Task: estimate the r2SCAN on r2SCAN+rVV10 geometries result for a freestanding (100)-oriented tetragonal ZrO2 (P42/nmc) thin film with a thickness of 4 cation layers (clean slab, indexed to a 3.6 × 3.6 × 5.2 Å bulk cell) (remark: not checked against measurements; the film left that phase as it relaxed, and what it became depends on the search).
Answer: surface excess energy per unit area relative to the parent crystal, averaged over both sides 1.201 J/m², energy with respect to the bulk monoclinic (P21/c) phase 781.0 meV per cation and absolute difference in E_vac between the top and bottom surfaces 0.00 eV

Task: estimate the r2SCAN+rVV10 result for a single Co adatom on free-standing graphene with a divacancy whose reconstruction gives three five-membered and three seven-membered rings (saddle-point geometry for through-sheet diffusion) (remark: the spin state depends on the k-mesh).
Answer: site-projected moment of Co (Hirshfeld scheme) 0.13 μB and total magnetization 0.96 μB

Task: estimate the RPBE//r2SCAN+rVV10 result for the reaction F(g) → F(surface) on initially bare Si0.5Ge0.5(100), with buckled dimers (p(2×2)), after adsorbing 13.1 F per nm² (cell area 1.23 nm²) (remark: r2SCAN+rVV10 missed its lab check on metals; a rebuilt layer, which a real surface needn't reach; one random arrangement of the alloy).
Answer: average ΔE of reaction over the coverage range from zero to the present coverage -4.89 eV

Q: What does scalar-relativistic PBE0 give for the He + Y system (two neutral atoms in free space) (most stable electronic state found, E = 0 for the dissociated atoms) (remark: not checked against measurements)?
A: The V(r = 1.3 Å) is 7.145 eV, the V(r = 1.4 Å) is 4.775 eV, the V(r = 1.5 Å) is 3.187 eV, the V(r = 1.6 Å) is 2.140 eV, the V(r = 1.8 Å) is 1.024 eV and the V(r = 2 Å) is 0.569 eV.

Q: What does r2SCAN give for InGaZnO4 (R3m) with [Ge_In] = 7.7×10²⁰ cm⁻³ (6.25% of all In sites) (Ga and Zn on separate crystal planes, periodically arranged neutral dopants, cell fixed to the undoped r2SCAN one, spin-orbit interaction omitted) (remark: not checked against measurements)?
A: The electron–dopant coupling strength (RMS matrix element × cell volume, Δk = 0.60 Å⁻¹, 1.09 eV from the CB edge) is 37 eV Å³.

Task: estimate the harmonic transition-state theory on rev-vdW-DF2 result for the reaction CH2CHCHC* → CHCHCHC* + H* on Al/Sc-terminated Al3Sc(111) (remark: this method missed its lab check on barriers).
Answer: log10(k1/s⁻¹), forward step, T = 200 °C 5.0, log10(k1/s⁻¹), forward step, T = 300 °C 6.4, log10(k1/s⁻¹), forward step, T = 400 °C 7.4 and lg(k_rev/s⁻¹) at 300 °C, site-normalised, unit coverages 2.7

Q: What does scalar-relativistic r2SCAN give for an isolated pair of neutral Cs and Re atoms (lowest electronic state found, spin-unrestricted)?
A: The number of excess majority-spin electrons at a distance of 1.6 Å is 2, the number of excess majority-spin electrons at a distance of 2.2 Å is 4, the number of excess majority-spin electrons at a distance of 2.4 Å is 4, the number of excess majority-spin electrons at a distance of 2.6 Å is 4, the number of excess majority-spin electrons at a distance of 2.8 Å is 4 and the number of excess majority-spin electrons at a distance of 3 Å is 4.

Q: What does HSE06-D3//r2SCAN+rVV10 give for SiI4 on hydroxylated anatase TiO2(001) with 4.7 terminal OH per nm² (adsorbed as the whole molecule, 0.78 per square nanometre) (remark: not checked against measurements; the real surface's reconstruction is left out)?
A: The electronic adsorption energy ΔE_ads, exothermic negative is -1.05 eV.